Computed values

We ran MACE-MPA-0 (machine-learned potential) on CsNaPdSe2 (cesium sodium palladium selenide) (#44) and found that its mean atomic volume is 30 Å3/atom.